- hydroxylated α-cristobalite SiO₂(101) (single silanols, 4.9 OH/nm²), band of the O-H stretch of hydrogen-bonded OH bonded to Si (the higher in wavenumber of 2 such; one mode per cell) at the reacting site after the step Ge-O-H* + HfCl4 → Ge-O-HfCl3* + HCl (earlier: GeCl4 binds at O-H and loses Cl as HCl, then H2O replaces the grafted group's Cl with OH, releasing HCl (three times)), 1.6 nm² cell: r2SCAN+rVV10 (remark: such values missed their lab check in r2SCAN+rVV10; the product may have lower forms; rough for a hydrogen-bonded group) Morse-estimated fundamental ν01 3342 cm⁻¹